[DFT-HSE06] rutile SnO2, vanadium replacing Sn, lowest-energy configuration for each charge state (remark: the supercell may bias an open shell's anisotropy; not checked against measurements): lowest principal value of the elastic dipole (positive if it expands the crystal) (charge -1, Fermi level at the valence band top) = -4.3 eV, middle principal value of the elastic dipole (positive if it expands the crystal) (charge -1, Fermi level at the valence band top) = -3.9 eV, highest principal value of the elastic dipole (positive if it expands the crystal) (charge -1, Fermi level at the valence band top) = -2.5 eV
[r²SCAN+rVV10] α-cristobalite SiO2(101) with 4.9 single silanols per nm², band of the Si-O stretch of OH bonded to Si (mixed with the bend of OH bonded to Si; motion of the slab's own bonds; 5 modes per cell) at the reacting site before the step Hf-O-H* + AlMe3 → Hf-O-AlMe2* + CH4 (earlier: HfCl4 binds at O-H and loses Cl as HCl, then H2O replaces the grafted group's Cl with OH, releasing HCl (three times)), 1.6 nm² cell (remark: such values missed their lab check in r2SCAN+rVV10): harmonic wavenumber (intensity-weighted mean) = 930 cm-1, harmonic wavenumber with D in place of H = 917 cm-1
[rev-vdW-DF2] bare Ta(110), ordered monolayer of the phosphonic acid C10H6F17O3P (R-PO(OH)2 → RPO3* + H2, R = 1H,1H,2H,2H-perfluorodecyl), 3.26 molecules per nm², 1 per cell (remark: this kind of calculation missed its lab check): monolayer thickness (from the uncoated surface's top atom to the molecules', not counting H) = 14.4 Å
[PBEsol on HSE06 geometries] 3C-SiC in F-43m, Si on C's site, 3C polytype, charge +1, spin 1/2, about Cs symmetry, nucleus: Si with 3 C at 1.87 to 1.88 Å and 1 Si at 2.16 Å, 2.16 Å from the atom with the most spin: net spin on the atom (in its Voronoi cell) = 0.008 electrons
[rev-vdW-DF2] the reaction CCHCHCHCHC* → 2 CHCHC* on Si-terminated Mo5Si3(110) (remark: not checked against measurements): reaction energy (each species adsorbed separately) = 0.54 eV
[HSE06 on r²SCAN geometries] amorphous In-Ga-Zn oxide (In:Ga:Zn = 2:1:3), O atom (bonded to 1 In, 1 Ga and 2 Zn; 2.69 Å from the defect) at an O vacancy holding two H (charge 0; as two H on metals; the missing O was bonded to 3 In and 1 Zn; nearest metals In at 2.0 Å, Zn at 2.3 Å, In at 2.5 Å, In at 2.5 Å and Zn at 2.6 Å) (remark: such values missed their lab check; a learned potential made the glass): quadrupole coupling C_Q of ¹⁷O = -2.62 MHz
[RPBE//r²SCAN+rVV10] MnCl2(10-14) slab, reaction Mn* + 2 Cl* + HNMe2(g) → Mn vacancy + MnCl(NMe2)(g) + HCl(g) at a top Mn atom (originally bonded to 5 Cl), 1.58 nm^2 surface supercell (remark: r2SCAN+rVV10 missed its lab check on which materials etch): overall reaction energy per atom removed = 2.31 eV
[HSE06 (partly with r²SCAN force constants) + T-matrix and Boltzmann transport] zinc-blende GaAs in F-43m, No. 216, Ni replacing Ga, neutral defect with 3 unpaired electrons (remark: the same calculation in r2SCAN missed its lab check; leaves out scattering by the defect's spin or reorientation; from a small supercell, whose images affect the defect strongly): threshold defect concentration (lowering the lattice thermal conductivity at 300 K by 10%) = 1.1e+19 cm⁻³, threshold defect concentration (lowering the lattice thermal conductivity at 300 K by 50%) = 2.2e+20 cm⁻³
[DFT-r2SCAN] hexagonal La2O3 in P-3m1, No. 164, N replacing O adjacent to Zr replacing La, charge 0, at a 4-fold site of O, C3v symmetry, local vibrational mode: the highest of 2, mainly a stretch of Zr-N: share of the mode's kinetic energy (on the defect's N) = 0.68, share of the mode's kinetic energy (on an O 2.79 Å from the defect's N, the highest in share of 3 such) = 0.08, share of the mode's kinetic energy (on an O 2.79 Å from the defect's N, the 2nd highest in share of 3 such) = 0.08, share of the mode's kinetic energy (on an O 2.79 Å from the defect's N, the 3rd highest in share of 3 such) = 0.08, share of the mode's kinetic energy (on a Zr 1.97 Å from the defect's N) = 0.05, angle of the motion from the c axis (for the defect's N) = 0 degrees
[HSE06 (partly with r²SCAN force constants) + T-matrix and Boltzmann transport] zinc-blende ZnSe, C replacing Zn, neutral charge state (remark: the same calculation in r2SCAN missed its lab check; from a small supercell, whose images affect the defect strongly): lattice thermal conductivity at 300 K (1e17 defects/cm³) = 17.5 W/(m K), lattice thermal conductivity at 300 K (1e18 defects/cm³) = 17.1 W/(m K), lattice thermal conductivity at 300 K (1e19 defects/cm³) = 14.6 W/(m K), lattice thermal conductivity at 300 K (1e20 defects/cm³) = 8.60 W/(m K), lattice thermal conductivity at 300 K (1e21 defects/cm³) = 3.14 W/(m K)
[r²SCAN+rVV10] cubic rocksalt (B1) Zn0.67Mg0.33O doped with lanthanum on 8.33% of the cation sites, charge-balanced by vacancies on 4.17% of the cation sites, relaxed lattice parameters and positions (zero stress), one Zn26Mg16La4O48 SQS, no configurational averaging: volume per cation site = 20.50 Å³
[DFT-r2SCAN] missing N atom near the interface of a Si4O5N2 film on Si(001), 1.7 Å from interface 1 in a-Si4O5N2, coordinated by 3 Si (remark: one site in one model; the carrier is trapped on other atoms nearby; its rebonding leaves an atom further out short of a bond; not converged with the cell's size; the same calculation in HSE06 missed its lab check): transition level above valence band of Si (0/-1) = 0.57 eV
[ωB97M-V/SMD//B3LYP-D4 with no outer waters] [CoI2(H2O)4](aq), octahedral coordination, spin quartet: lowest Wiberg bond order from Co to I = 0.23, highest Wiberg bond order from Co to I = 0.26, lowest Wiberg bond order from Co to water = 0.15, highest Wiberg bond order from Co to water = 0.16
[DFT-r2SCAN] HfZrO4 in Pc, No. 7, Sc replacing Hf adjacent to Sc replacing Hf, chemically ordered alloy, most stable configuration at every charge state (remark: the pair may not be bound; not checked against measurements): lowest principal value of the elastic dipole (positive if it expands the crystal) (charge -2, Fermi level at the valence band top) = -1.4 eV, middle principal value of the elastic dipole (positive if it expands the crystal) (charge -2, Fermi level at the valence band top) = 5.5 eV, highest principal value of the elastic dipole (positive if it expands the crystal) (charge -2, Fermi level at the valence band top) = 6.0 eV
[HISS] InGaZnO4 in P2/m, No. 10, W replacing In adjacent to an O interstitial, with an ordered cation distribution, In sublattice site surrounded by 6 O at 2.19 Å on average, net spin moment 0 μB when the charge is +3 and 1 μB when it is +2, in a metastable geometry when it is +3 (remark: one charge is never the lowest (negative U)): mass-weighted displacement ΔQ between the charge states (+3/+2) = 4.64 amu^½ Å, largest displacement of an atom between the charge states (+3/+2) = 0.55 Å
[PW6B95-D3(BJ)//ωB97X-D3(BJ)] the gas-phase ligand exchange TiH(CH3)Cl2 + SiH4 → TiH2(CH3)Cl + SiH3Cl (remark: not checked against measurements; the saddle lies below the separated products): activation enthalpy at 298 K (from separated reactants, singlet path) = 96.8 kJ/mol
[DFT-HSE06] interstitial H near the interface of SiO2 on the polar faces of Al0.25Ga0.75N, 1.5 Å into the amorphous SiO2 from interface 1, the metal face, (0001), of Al0.25Ga0.75N against SiO2, bonded to 1 N at charge +1, bonded to 1 Al at charge -1 (remark: one site in one model; its depth differs with its charge): net spin moment (charge state +1) = 0.00 μB, length of the H atom's shortest bond, to N (charge state +1) = 1.006 Å, intrinsic atomic orbital (IAO) charge of the H atom (charge state +1) = 0.28 e
[RPBE on rescaled r²SCAN geometries] Os in P63/mmc, No. 194, free-standing (0001) nanofilm (thickness 0.65 nm), 3 atomic layers thick, top surface covered by an ordered chlorine overlayer at 7.7 atoms nm⁻², T = 300 K, current ∥ [1-100] (remark: not checked against measurements; the adsorbed atoms are so close that they probably repel and overlap): ballistic conductance per width = 10.2 G₀/nm, ballistic conductance per cross-sectional area = 1.21 ×10¹⁵ S/m², ratio to the bulk's ballistic conductance per area = 1.08, ratio to the bulk's conductivity (at the same constant relaxation time) = 0.902, ratio to the clean film's ballistic conductance (along the same crystal direction) = 0.837
[rev-vdW-DF2] Rh(acac)3 adsorbed on Rh(211) precovered with 5.6 CO per nm², 1.78 nm² cell, acac: acetylacetonate: net Bader charge on the adsorbate = 0.11 e, work function change on adsorption = -1.73 eV, highest harmonic wavenumber of the adsorbate = 3117 cm-1
[r²SCAN+rVV10] Pca2₁ Hf0.5Zr0.5O2:N (3.12% anion-site substitution, 1.56% of O sites vacant for charge compensation), biaxially strained (-2%) (111) film, single Hf16Zr16O61N2 SQS, coherent polarization reversal by exchange of the polar and nonpolar spacer layers (remark: this method missed its lab check; real films switch at far lower fields): intrinsic coercive field from the path's steepest slope (forward) = 9.3 MV/cm, intrinsic coercive field from the path's steepest slope (backward) = 6.7 MV/cm
[DFT-r2SCAN] beta-Ga2O3 in C2/m, No. 12, Os replacing Ga, Ga site with O coordination number 6 and average bond distance 2.00 Å, supercell moment 2 μB for charge +1, 1 μB for charge 0 (remark: such barriers missed their lab check, and real ones can be far lower): classical capture barrier from the configuration-coordinate curves (electron capture at charge +1) = 0.05 eV, Marcus capture barrier (electron capture at charge +1) = 0.05 eV
[HSE06 on r²SCAN geometries] amorphous oxide of In and Zn in the atomic ratio 1:1, O atom (bonded to 2 In and 2 Zn; 3.20 Å from the defect) at an O vacancy with one H 4.1 Å away (charge -1; as H on metal; the missing O was bonded to 2 In and 2 Zn; the metals nearest to the vacant site are Zn at 1.6 Å, In at 1.8 Å, In at 2.5 Å, In at 3.1 Å and Zn at 3.3 Å) (remark: such values missed their lab check; a learned potential made the glass; metals trap two of the electrons, and in HSE06 such forms are almost never as stable as charge +1): quadrupole coupling C_Q of ¹⁷O = 1.70 MHz
[HSE06 on r²SCAN geometries] amorphous oxide of In and Ga in the atomic ratio 2:1, O atom (bonded to 2 In and 1 Ga; to 3 In without the defect; 3.13 Å from the defect) at an O vacancy holding two H (charge 0; as two H on metals; the missing O was bonded to 2 In and 1 Ga; nearest metals Ga at 1.9 Å, In at 2.0 Å, In at 2.1 Å, In at 3.4 Å and In at 3.8 Å) (remark: such values missed their lab check; a learned potential made the glass; the structure isn't a minimum in HSE06; includes a lasting rearrangement of the glass): quadrupole coupling C_Q of ¹⁷O = 4.12 MHz
[PBEsol ΔSCF on r²SCAN+rVV10 geometries] In2O3(111) (bixbyite, hydroxylated, bridging OH: 3.4 nm⁻²), surface In atom (bonded to 5 O, and to F of the adsorbate; 1.7 Å below the adsorbate-free surface's top heavy atom) beside reacted HF (split into F (on In) and H (on O)), adsorbed at a surface density of 0.56 × 10¹⁴ per cm² (remark: its lab check passed, but had no case like this; other products may be lower): core-level In 3d5/2 binding-energy shift (relative to the substrate's own line) = 0.41 eV